P2S7 in P-1, at a temperature of 300 K; r²SCAN+rVV10; κph ∥ a: 1.1 W m-1 K-1; κph ∥ b: 1.2 W m-1 K-1; lattice thermal conductivity along the c axis: 1.4 W m-1 K-1